With r²SCAN+rVV10, we obtain for Li2Mg2Hg3Al2S9 (P1) a mass density of 4.22 g/cm³ and a cohesive energy (E_coh) of 3.52 eV/atom. Calculations on SnPO4 (C2) with r2SCAN yield an energy gain on self-trapping of an excess electron of 0.91 eV, a self-trapped electron level depth of 2.74 eV and a depth of the self-trapped electron level on Sn of 2.74 eV. With r²SCAN+rVV10, we obtain for ZnIn8Al6SiP16 (P-4) a magnetic moment of 0.00 Bohr magnetons per atom. With r2SCAN, we obtain for the (0001) surface of Pt3In2 (P63/mmc) a surface energy of 1.05 J/m². With r²SCAN+rVV10, we obtain for the (0001) 2H-VS₂ surface (P6₃/mmc, no. 194) a surface energy of 0.18 J/m². Calculations on cubic TiRuTe (F-43m, no. 216) with PBEsol yield a formation energy of -0.59 eV/atom. With r²SCAN+rVV10, we obtain for the (001) tetragonal MgHg₂Cd₂Se₅ surface (I-4m2, no. 119) (remark: may be polar) a surface energy of 1.31 J/m². With r2SCAN, we obtain for the (112) tetragonal ScFe₂Sn surface (I4/mmm, no. 139) an E_vac − E_F of 4.07 eV.